{"formula": "amorphous form of InGaZnO4", "case": "O atom (bonded to 2 In and 1 Zn; 2.78 Å from the defect) at interstitial H (charge -1; as H on metal; nearest metals Ga at 1.6 Å, Zn at 1.7 Å, In at 2.9 Å, Zn at 3.0 Å and Zn at 3.5 Å)", "xc": "HSE06 on r2SCAN geometries", "remark": "such values missed their lab check; a learned potential made the glass; usually not the lowest form at this charge; includes a lasting rearrangement of the glass", "¹⁷O quadrupolar coupling constant C_Q [MHz]": 5.73}
{"formula": "SiBr2_ads → SiBr_ads + Br_ads on silicon-terminated Mo3Si(110)", "xc": "harmonic transition-state theory on optB88-vdW//rev-vdW-DF2", "remark": "the same calculation in rev-vdW-DF2 missed its lab check on barriers", "decadic logarithm of the forward rate coefficient in s⁻¹ at 200 °C": 10.2, "decadic logarithm of the forward rate coefficient in s⁻¹ at 300 °C": 10.7, "decadic logarithm of the forward rate coefficient in s⁻¹ at 400 °C": 11.1, "log10 of the reverse rate constant in s⁻¹ at 300 °C, per site at unit coverages": 10.0, "log10 of the reactive sticking coefficient at 300 °C": 0.0}
{"formula": "the reaction N(CH3)2* + CH3OH* → HN(CH3)2* + CH3O* on Mo(111)", "xc": "rev-vdW-DF2", "O-H bond length in the transition state (breaking bond) [angstrom]": 1.05, "N-H bond length in the transition state (forming bond) [angstrom]": 1.69, "ν‡ (magnitude of the imaginary frequency, fixed slab) [cm-1]": 56, "net adsorbate charge at the transition state from Bader analysis [e]": -0.57, "zero-point energy correction to the forward activation energy [eV]": 0.00}
{"formula": "amorphous indium gallium zinc oxide with an atomic ratio of In:Ga:Zn = 2:3:1", "case": "O atom (bonded to 1 Ga and 3 Zn at 1.83 to 2.19 Å), quenched, defect-free, sample ID 2", "xc": "r2SCAN with semicore states", "remark": "such values missed their lab check; a learned potential made the glass; the sign means little, as η is near 1", "¹⁷O quadrupolar coupling constant C_Q [MHz]": -2.53}
{"formula": "α-cristobalite SiO2(101) with 4.9 single silanols per nm²", "case": "reaction O-AlMe(OiPr)* → O-AlHMe* + Me2C=O (β-hydride elimination; following O-H* + AlMe2(OiPr) → O-AlMe(OiPr)* + CH4; the grafted Al is bonded to one O and one OH of the surface), 1.63 nm² cell", "xc": "r2SCAN+rVV10", "zero-point correction to the activation barrier [eV]": -0.18, "ΔZPE of reaction (to separated products) [eV]": -0.24}
{"formula": "NaCl-type Al0.75Sc0.25N with Y substituting 2.08% of the cations", "case": "zero stress, one Al35Sc12YN48 special quasirandom structure (SQS)", "xc": "DFT (PBEsol)", "remark": "the same calculation in r2SCAN+rVV10 missed its lab check", "energy referenced to the wurtzite polymorph [meV per formula unit]": 86.9}
{"formula": "initially bare TiN(100), then modified (added O: 1.4 per nm²)", "case": "recoil ejection of TiO from the surface, kick along the outward normal to the group TiO as a whole, which has 5 Ti-N bonds to the surface and whose Ti lies 1.66 Å below the highest atom, 0.71 nm² cell at 0 K, one trajectory after a recoil of 7.891 eV", "xc": "r2SCAN molecular dynamics", "restoring force on TiO at 10.48 fs [eV/Å]": 3.41, "restoring force on TiO at 22.87 fs [eV/Å]": 4.24, "restoring force on TiO at 38.42 fs [eV/Å]": 3.50, "restoring force on TiO at 58.07 fs [eV/Å]": 1.78, "restoring force on TiO at 86.14 fs [eV/Å]": 0.96, "restoring force on TiO at 119.82 fs [eV/Å]": 0.59}
{"formula": "bare W(110)", "case": "reaction Mo(PhEt)2 → C16H19Mo* + H* (by C-H scission; Mo(PhEt)2 = bis(ethylbenzene)molybdenum) at a full inhibitor layer of butylphosphonic acid (bound by BuPO3H2 → PC4H10O3* + ½ H2; 5.4 per nm²), less one molecule per cell,, 1.48 nm² cell", "xc": "rev-vdW-DF2//r2SCAN+rVV10", "remark": "not checked against measurements; an unconfirmed saddle; the reference layer relaxed to a lower form", "apparent activation energy relative to the separated reactants [eV]": 2.15, "ETS − EIS, with the adsorbed state as initial state (IS) [eV]": 2.67, "transition-state energy difference between the inhibited and uninhibited surfaces (inhibited − uninhibited, each at its best site) [eV]": 5.40}